tetragonal TiSrO₃ (space group #140), H_O (6-fold site), 1 in 24 by GGA-PBEsol (remark: doubtful) → net spin moment of the cell 0.454 μB, largest spin moment on one atom 0.059 μB
Ti2AlC MAX phase (space group P63/mmc), Sn substituting for Al, 5.56% Sn by mBEEF → density of states within about 0.4 eV of the Fermi level 0.375 states/eV per atom
orthorhombic TiBaO₃, Y_Ba, 1 in 8 by SG4 → substitution energy -0.27 eV
tetragonal barium palladium silicide BaPdSi₃(100) surface (space group #107), 4.4 Å film by GGA-PBEsol → surface energy 0.94 J/m2
rhombohedral molybdenum carbide Mo₂C(11-20) surface (space group #166), 8.9 Å film by GGA-PBEsol → work function 4.12 eV; vs measured: Mo2C (phase not stated): work function = 4.74 eV
Ag3In2GaSe6 (space group C2), neutral Se vacancy (site 4 of 6), 24-atom cell, from the pure elements by SCAN+rVV10 (remark: doubtful: it includes the strain energy of another functional's geometry) → formation energy 2.48 eV
orthorhombic scandium silicide Sc₃Si (space group #62) by r²SCAN → density of states within about 0.4 eV of the Fermi level 1.105 states/eV per atom
orthorhombic Al₄In₃CdSc₄Ag₄ (space group #71) by r²SCAN → density of states within about 0.4 eV of the Fermi level 0.537 states/eV per atom, energy of mixing from AgScInAl and AgScCdAl in the Pmmm structure 0.478 meV/atom
tetragonal TaGeSb(100) surface (space group #129), 7.4 Å film by GGA-PBEsol → density of states within about 0.2 eV of the Fermi level 0.787 states/eV per atom
tetragonal intermetallic Ta₃Ni₂ (space group #139), neutral Ta_Ni, 25-atom cell by MS1 → density of states within about 0.4 eV of the Fermi level 0.837 states/eV per atom
triclinic tantalum vanadium molybdenum carbide Ta₄VMoC₄ (space group #2), W_Ta (site 2 of 2), 1 in 12 by r²SCAN+SOC (remark: doubtful: it includes the strain energy of another functional's geometry) → substitution energy 1.15 eV
PtIn5 (space group I4/mcm), (110) surface, 7.0 Å film by vdW-DF-C09 (remark: doubtful: it includes the strain energy of another functional's geometry) → surface energy 0.79 J/m2
HfTaSe (space group P4/nmm), W substituting for Ta, 1 in 8 by optB88-vdW → density of states within about 0.4 eV of the Fermi level 0.528 states/eV per atom
orthorhombic Mo₄Ta₂B₃C (space group #38) by PET-MAD-S 1.6 (machine-learned potential) → shear modulus (Hill average) 142.8 GPa, Young's modulus (Hill average) 361.0 GPa, highest zone-centre vibration of the computed cell 593.4 cm⁻¹, Poisson's ratio (Hill average) 0.264, longitudinal speed of sound in a polycrystal 6.292 km/s, transverse speed of sound in a polycrystal 3.562 km/s
intermetallic Mg₅Cu, (10-10) thin film, about 9 Å thick ({11-20} on the underlying hexagonal axes), with Ag for the outermost Mg by r²SCAN → density of states within about 0.2 eV of the Fermi level 0.356 states/eV per atom
trigonal barium yttrium hafnium oxide Ba₃YHf₂O₉ (space group #164), neutral Vac_Ba (site 1 of 2), 30-atom cell, from the pure elements by r²SCAN → formation energy 10.01 eV
Cs3RbCd2Pb2 (space group Pm) by EV93 → computed band gap 0.46 eV
Cs2LiAgBr3Cl (space group P4mm) by vdW-DF-cx (remark: doubtful: it includes the strain energy of another functional's geometry) → formation energy -1.74 eV/atom
orthorhombic intermetallic Sr₂Bi₃(001) surface (space group #52), 6.6 Å film by HSEsol → work function 3.66 eV
triclinic Ag₈Si₃GeS₁₂ (space group #1) by r²SCAN → mean electron effective mass 0.27 m_e
orthorhombic OsCsNO₃(010) surface (space group #62), 7.3 Å film by HSE → computed band gap 4.57 eV
antarcticite (CaH₁₂O₆Cl₂), neutral Hᵢ, 42-atom cell, from the pure elements by GGA-PBEsol (remark: doubtful: the cell's symmetry or starting geometry may have kept it from a lower structure) → formation energy 3.25 eV
tetragonal intermetallic Co₄Pt₃(001) surface (space group #139), 12.5 Å film by PET-OMat-S (machine-learned potential) → surface energy 1.83 J/m2
rhombohedral intermetallic Co₃Ga₂Al₂ (space group #166) by HSE → computed band gap 0.00 eV